Simulation summary

monoclinic HfO2 in P2_1/c, No. 14, Nb-Si pair (Nb(Hf)–Si(Hf)), q = +1 by r²SCAN => Q_O (Bader, single atom at r = 1.5 Å from the defect centre) -1.23 e, Q_O (Bader, single atom at r = 1.6 Å from the defect centre) -1.26 e, Q_O (Bader, single atom at r = 2.0 Å from the defect centre) -1.49 e, O Bader charge (mean of 2 atoms, 2.4 Å from defect centre) -1.48 e, Q_O (Bader, single atom at r = 2.7 Å from the defect centre) -1.31 e, Q_O (Bader, single atom at r = 2.8 Å from the defect centre) -1.32 e
monoclinic ZrO2 in P2_1/c, No. 14, Ca-H pair (Ca(Zr)–H(i)), q = -1 by r²SCAN => Q_O (Bader, single atom at r = 1.4 Å from the defect centre) -1.37 e, Q_O (Bader, single atom at r = 1.7 Å from the defect centre) -1.31 e, Q_O (Bader, single atom at r = 2.4 Å from the defect centre) -1.29 e, Q_O (Bader, single atom at r = 2.6 Å from the defect centre) -1.35 e, Q_O (Bader, single atom at r = 2.7 Å from the defect centre) -1.35 e, Q_Zr (Bader, single atom at r = 3.0 Å from the defect centre) 2.64 e